DFT results

Q: What does DFT (r2SCAN) give for the (112̄0) facet of Y₄AgHg₂In (R3̄m, rhombohedral) (7.8-Å-thick slab)?
A: The WF is 3.69 eV.

Q: What does SCAN give for a (0001) film of niobium disilicide (NbSi₂) (around 13 Å in thickness)?
A: The WF is 4.12 eV.

Task: estimate the PBE+D4 result for the (100) surface of Ga4AlAs5 (I-4) (4.5 Å film).
Answer: WF 4.62 eV

Task: estimate the DFT (PBE) result for the (001) facet of tungsten digermanide (WGe₂) (I4/mmm, tetragonal) (8.2-Å-thick slab).
Answer: WF 4.33 eV

Q: What does SCAN give for Sb incorporated on the Ge sublattice in a sheet of germanium(II) sulfide (GeS) (Sb doping level: 25%) (remark: doubtful)?
A: The WF is 4.27 eV.

Task: estimate the DFT (PBE) result for a (100) film of BaAl4 (about 9 Å thick, with Zn for the outermost Al).
Answer: WF 3.32 eV

Q: What does DFT (PBE) give for the (110) facet of nickel disilicide (NiSi₂) (Fm3̄m, cubic) (9.5-Å-thick slab)?
A: The WF is 4.67 eV.
Measurements on NiSi2 (Fm-3m) find a work function of 5.03 eV.

Q: What does DFT (r2SCAN) give for the (100) surface of Cu3Se2 (P-421m) (9.6 Å film)?
A: The WF is 5.66 eV.

Task: estimate the DFT (PBE) result for the (100) facet of W₂MoSi₆ (C2/m, monoclinic) (5.9-Å-thick slab).
Answer: WF 4.90 eV

Q: What does PBE+SOC give for the (001) facet of MgAg₂ (Immm, orthorhombic) (4.4-Å-thick slab)?
A: The WF is 3.92 eV.

Q: What does DFT-LDA give for the (0001) facet of Tl₃Pb (P6₃/mmc, hexagonal) (11.2-Å-thick slab)?
A: The WF is 4.04 eV.

Q: What does DFT (PBE) give for the (110) surface of MnV (Pm-3m) (8.0 Å film) (remark: doubtful)?
A: The WF is 4.77 eV.